DFT results

| formula | system | functional | remark | average defect scattering rate of 2 THz phonons from the force-constant difference alone [ns⁻¹] | average defect scattering rate of 3 THz phonons from the force-constant difference alone [ns⁻¹] | average defect scattering rate of 4 THz phonons from the force-constant difference alone [ns⁻¹] | average defect scattering rate of 6 THz phonons from the force-constant difference alone [ns⁻¹] | average defect scattering rate of 8 THz phonons from the force-constant difference alone [ns⁻¹] | average defect scattering rate of 12 THz phonons from the force-constant difference alone [ns⁻¹] |
|---|---|---|---|---|---|---|---|---|---|
| beta-silicon carbide | aluminum-for-carbon substitution (AlC), Q = +3 e, N_unpaired = 2, Al shifted off the lattice site (quasi-interstitial with adjacent vacancy), free-carrier scattering omitted, N_defect = 1 x 10^20 cm^-3 | HSE06 (partly with r2SCAN force constants) + T-matrix and Boltzmann transport | the same calculation in r2SCAN missed its lab check on dopants that give free carriers; the defect's scattering is probably a little low; leaves out scattering by the defect's spin or reorientation; from a small supercell, whose images affect the defect strongly | 0.99 | 7.2 | 44 | 330 | 190 | 170 |